DFT results

GGA-PBE gives TiTaRu2 (Fm-3m) an atomic volume of 15 Å^3/atom.
GGA-PBEsol predicts that Sc2Co (P6222) has a density of 4.64 g cm⁻³ and an electronic DOS g(EF) of 1.43 per eV per atom.
r²SCAN gives tetragonal SmIr2P2 (#129) (remark: 4f moments left out) a net magnetization of 0.0 Bohr magnetons per atom.
r²SCAN+rVV10 gives trigonal Tl2MnTeO6 (#163) a modulus of elasticity in shear of 28 GPa and a Young's modulus (Y) of 68 GPa.